DFT results

Calculations on the As_B–H_i complex in cubic boron arsenide (lowest-energy configuration for each charge state) with hybrid DFT (HSE06) (remark: not checked against measurements) yield a ΔE^f (q = +1, E_F = E_v, hydrostatic, ΔV/V_0 = -1.5%) of 282 meV, a ΔE^f (q = +1, E_F = E_v, hydrostatic, ΔV/V_0 = +1.5%) of -274 meV, a strain-induced change in formation energy of the defect in charge state +1 with the Fermi level at the valence band maximum, most favourable orientation, (001) biaxial strain of -2% of 682 meV, a strain-induced change in formation energy of the defect in charge state +1 with the Fermi level at the valence band maximum, most favourable orientation, (001) biaxial strain of +2% of -365 meV, a formation enthalpy change of the defect in charge state +1 with uniaxial loading along [110] to -1% strain, preferred orientation, Fermi energy at the valence-band edge of 193 meV and a formation enthalpy change of the defect in charge state +1 with uniaxial loading along [110] to +1% strain, preferred orientation, Fermi energy at the valence-band edge of -108 meV.

With binary-encounter-Bethe (BEB) theory on Hartree-Fock orbitals with an ωB97M-V threshold, we obtain for gaseous MoMe6 (name: hexamethylmolybdenum) (remark: not checked against measurements; Hartree-Fock's electronic state may differ from DFT's) a maximum total electron-impact ionization cross section of 23.5 Å² and an electron energy at the peak of the ionisation cross section of 72 eV.

With binary-encounter-Bethe (BEB) theory on Hartree-Fock orbitals with an ωB97M-V threshold, we obtain for gaseous Ir(hfac) (name: (hexafluoroacetylacetonato)iridium) (remark: not checked against measurements; Hartree-Fock's electronic state may differ from DFT's) a maximum total electron-impact ionization cross section of 21.4 Å² and an electron energy at the peak of the ionisation cross section of 100 eV.

Calculations on gaseous SiH2(OH) (name: dihydrido(hydroxo)silicon) with ωB97M-V//ωB97X-D3(BJ) yield a proportion of Si 3p character in the extra electron's orbital in the optimised anion structure of 66 %, a proportion of Si 3s character in the extra electron's orbital in the optimised anion structure of 20 %, a proportion of H 1s character in the extra electron's orbital in the optimised anion structure of 10 % and a r.m.s. radius of the attached electron's orbital in the geometry-optimised anion of 1.7 Å.

With DFT (PBEsol), we obtain for the band of the O-H stretch of hydrogen-bonded OH bonded to Si (the lower in wavenumber of 2 such; one mode per cell) at the reacting site after the step O-H* + Mo(NtBu)2(NMe2)2 → O-Mo(NtBu)2(NMe2)* + HNMe2 on α-cristobalite SiO2(101) surface with 4.9 single silanol groups per nm² (1.6 nm² per periodic cell) (remark: such values missed their lab check in r2SCAN+rVV10; the product may have lower forms) an ω_harm of 2735 1/cm.

Calculations on P-for-Sc substitution at the coincidence-site-lattice interface of Al3Sc(111) with O-terminated α-quartz SiO2(0001) (most favorable segregation site, 1 solute per 0.87 nm², supercell with 3:4 surface cells, rotation angle 30°, in-plane strains in SiO2 of 1.7% and 1.7%) with DFT (r2SCAN) (remark: an idealized interface, with no sites tried inside the SiO2; the partner has distorted; a lower structure may exist) yield a d_min(P-Al) at the P solute of 2.42 Å, a d_min(P-Sc) at the P solute of 2.52 Å, a d_min(P-O) at the P solute of 3.05 Å and a Voronoi atomic volume of segregated P of 18.9 Å³.

Calculations on the aqueous equilibrium [Al(SO4)(H2O)5]⁺ + SO4²⁻ ⇌ [Al(SO4)2(H2O)4]⁻ + H2O (ligand, in any protonation state: sulfate) with r²SCAN-D4/SMD//B3LYP-D4 with 12 explicit outer waters (remark: the same calculation in ωB97M-V/SMD missed its lab check; the method's mean absolute error on like measurements is 1.9 log units) yield a log10 of the association constant at 25 °C of 1.6.

Calculations on an isolated slab with 5 metal-atom layers built from bulk P21/c Hf0.5Zr0.5O2 in the (111) orientation (layered Hf/Zr ordering, 1 adsorbed HF per face, 49 Å² surface cell) with r²SCAN+rVV10 (remark: not checked against measurements) yield a mean cation–anion bond length in cation layer 1 (numbered from the surface, average of the two faces) of 2.112 Å, a mean cation–anion bond length in cation layer 2 (numbered from the surface, average of the two faces) of 2.128 Å and a mean cation–anion bond length in cation layer 3 (numbered from the surface, average of the two faces) of 2.132 Å.

Calculations on interstitial P in zinc-blende GaP [F-43m] (in its lowest form at each charge) with hybrid DFT (HSE06) (remark: not checked against measurements) yield a defect relaxation volume in charge state -1 at E_F = E_VBM of 22.0 Å³, a defect relaxation volume in charge state -1 at E_F = E_CBM of 25.2 Å³, a lowest (most negative or least positive) strain derivative of the formation energy among defect orientations, (001) biaxial tension, charge state -1, Fermi level at the valence band maximum of -219 meV/%, a maximum dE_f/dε over defect orientations for biaxial tensile strain in the (001) plane, q = -1, E_F at the VBM of -35 meV/%, a strain sensitivity of the defect formation energy under [110] uniaxial tensile stress, signed minimum over orientations (q = -1, Fermi level at VBM) of -107 meV/% and a max. dE_f/dε over orientations (uniaxial stress ∥ [110], tensile ε > 0, q = -1, E_F = E_VBM) of -17 meV/%.

Calculations on the reaction SiH3Cl(g) → SiH3* + Cl* (dissociative adsorption; SiH3 goes to the C atom and Cl to the Si atom) at an atom of a step's edge and a top atom bonded to it (bare C and bare Si) on otherwise H-covered 4H-SiC(0001) with bilayer steps (2.62 nm² cell) with rev-vdW-DF2//r²SCAN+rVV10 (remark: not checked against measurements) yield an energy of adsorption before reaction, with negative values for bound states of -0.68 eV and an energy of reaction, from isolated reactants to product of -2.64 eV.

With r²SCAN-D4//rev-vdW-DF2, we obtain for the Al2I6 crystal (molecular solid crystallizing in P21/c, primitive cell containing 2 formula units) (remark: the same calculation in rev-vdW-DF2 missed its lab check on differences between like compounds; melting and decomposition are ignored; a very soft mode may overstate the entropy and pressure) a log10 vapour pressure (Pa) at 25 °C of 0.7, a log10 vapour pressure (Pa) at 125 °C of 4.6, a log10 vapour pressure (Pa) at 175 °C of 5.9, a log10 vapour pressure (Pa) at 225 °C of 6.9 and a T_sub at a vapor pressure of 1 Torr of 327 K.

With r²SCAN+rVV10, we obtain for Hf on Zr's site in free-standing monolayer 1T-ZrSe2 (remark: the carrier is lower when delocalised; such values missed their lab check) an E(2+/0) - E_VBM of -0.73 eV, an E_CBM - E(2+/0) of 1.57 eV and a Fermi-level position of the +2/0 charge-state transition, with the vacuum level as zero of -6.72 eV.

With rev-vdW-DF2, we obtain for a stepped Ir(211) slab with one O-for-Ir substitution in its topmost atomic plane (structural relaxation displaces oxygen from the site) a h_O above the clean-surface top atomic plane of 0.95 Å, an off-site displacement of O of 2.15 Å, a minimum O–Ir interatomic distance of 1.90 Å, a Bader charge of the oxygen atom of -0.70 e and a maximum host-atom displacement Δr_max of 0.12 Å.

Calculations on interstitial F in CoSi2 [Fm-3m] with r²SCAN + defect scattering theory (remark: not checked against measurements; may not be converged with the cell's size) yield a Δρ_0/c in the dilute limit of 14.9 μΩ cm per at.%.

With r²SCAN+rVV10, we obtain for the etch step *RuO2Cl + *Cl → RuO2Cl2(g) (the Ru is an adatom, and takes Cl from the terrace) on Ru(0001) bearing 4.0 terrace Cl per nm² (1.01 nm² slab cell) (remark: not checked against measurements) an E_rxn to the isolated products of 6.11 eV, a ΔE to the adsorbed final state, prior to desorption of 0.26 eV and a ΔE_des of the gaseous product of 5.85 eV.

With DFT (r2SCAN), we obtain for Hf0.5Zr0.5O2 in space group Pca2₁ (No. 29) (fully relaxed, one Hf16Zr16O64 SQS, uniform shift-across (SA) switching path through Pbcm, O passing through the cation planes) (remark: not checked against measurements) a polarisation switching barrier of 161.8 meV per formula unit and a P_s = ΔP/2 along the c axis of 68.5 μC/cm².